Computed values

## monoclinic VPbI₄ (space group C2/m)
r²SCAN+U+rVV10 results
nearest-neighbour bond length d(V–I): 2.89 Å
nearest-neighbour bond length d(Pb–I): 3.19 Å

## orthorhombic MnBi₃O₆ (space group Cmc2₁)
r²SCAN+U results
nearest-neighbour bond length d(Mn–O): 1.86 Å
nearest-neighbour bond length d(Bi–O): 2.16 Å

## trigonal Ca₂RaAs₂ (space group P3̄m1)
r²SCAN+rVV10 results
nearest-neighbour bond length d(Ca–As): 2.95 Å
nearest-neighbour bond length d(Ra–As): 3.55 Å

## monoclinic K₂SiO₃ (space group P2₁/c)
r2SCAN results
nearest-neighbour bond length d(Si–O): 1.59 Å
nearest-neighbour bond length d(K–O): 2.57 Å

## Y2SiTe (space group R3m)
r²SCAN+rVV10 results
nearest-neighbour bond length d(Y–Si): 2.86 Å
nearest-neighbour bond length d(Y–Te): 3.17 Å

## RaMg(CO3)2 (space group R-3m)
r2SCAN results
nearest-neighbour bond length d(C–O): 1.28 Å
nearest-neighbour bond length d(Mg–O): 2.07 Å
nearest-neighbour bond length d(Ra–O): 2.99 Å

## orthorhombic CICl₂F₃ (space group Cmce)
r²SCAN+rVV10 results
nearest-neighbour bond length d(C–F): 1.31 Å
nearest-neighbour bond length d(C–I): 2.25 Å
nearest-neighbour bond length d(I–Cl): 2.48 Å

## orthorhombic IrNi₅Fe₂ (space group Pbam)
r2SCAN results
nearest-neighbour bond length d(Fe–Ni): 2.47 Å
NN Ni–Ni separation: 2.50 Å
nearest-neighbour bond length d(Ni–Ir): 2.54 Å